r2SCAN predicts that Li₂ZnRhF₈ [#65] has a hole mass along the a-axis of 3.5 m_0, a hole effective mass along the b axis of 7.4 m_0 and a hole effective mass along [001] of 11 m_0.
r2SCAN predicts that calcium metavanadate (CaV₂O₆) [#162] has an ab-plane hole mass of 2.4 m_0 and a hole effective mass along [001] of 1.7 m_0.
r²SCAN+rVV10 gives Rb₅AuBr₄ [#139] an ab-plane hole mass of 1.0 m_0.
r²SCAN+U predicts that FeMoF5 [C2/c] has a hole effective mass along the b axis of 7.2 m_0 and a hole effective mass along [001] of 11 m_0.
r2SCAN gives calcium selenite (CaSeO₃) [#4] a m_h* (7° from a) of 3.2 m_0, a hole effective mass along the b axis of 4.1 m_0 and an effective mass of holes at 7° to the ab-plane normal of 7.4 m_0.
r²SCAN+rVV10 predicts that Ge₃As₂P [#12] has a m_h* (5° from a) of 0.20 m_0, a hole effective mass along the b axis of 0.46 m_0 and an effective mass of holes at 5° to the ab-plane normal of 4.8 m_0.
r²SCAN+rVV10 predicts that Tl₂CuI₃ [#58] has a hole effective mass along [001] of 2.7 m_0, a hole effective mass along the b axis of 3.4 m_0 and a hole mass along the a-axis of 3.9 m_0.
r²SCAN+U gives Mn₇Si₃O₁₄ [#4] a hole mass along the a-axis of 19 m_0.
r2SCAN gives La₃As₂O₇Cl [#136] an ab-plane hole mass of 0.94 m_0 and a hole effective mass along [001] of 4.0 m_0.
r²SCAN+rVV10 gives Sb₃NS₃ [#176] an ab-plane hole mass of 6.1 m_0 and a hole effective mass along [001] of 0.088 m_0.
r²SCAN+U gives Li₂Ni₃F₈ [#12] a hole effective mass at 2° from the c axis of 3.2 m_0, a hole effective mass along the b axis of 3.7 m_0 and a m_h* (2° from a*) of 24 m_0.
r²SCAN+rVV10 predicts that RbSnH [#11] has an effective mass of holes at 12° to the ab-plane normal of 0.46 m_0, a hole effective mass along the b axis of 1.8 m_0 and a m_h* (12° from a) of 5.1 m_0.
r2SCAN gives Ge₂ON₂ [#9] a hole effective mass m_h* at 9° to the [10−1] axis of 2.3 m_0, a hole effective mass along the b axis of 2.9 m_0 and a hole effective mass m_h* at 9° to the [101] axis of 4.6 m_0.
r²SCAN+rVV10 predicts that HoCl₂F [#71] has a hole mass along the a-axis of 1.8 m_0, a hole effective mass along [001] of 2.0 m_0 and a hole effective mass along the b axis of 13 m_0.
r²SCAN+rVV10 gives NaLiPuBr₆ [#163] an ab-plane hole mass of 7.7 m_0 and a hole effective mass along [001] of 1.6 m_0.
r2SCAN gives blödite-type Na₂Zn(SO₄)₂·4H₂O a hole effective mass along the b axis of 10 m_0 and a hole mass along the a-axis of 12 m_0.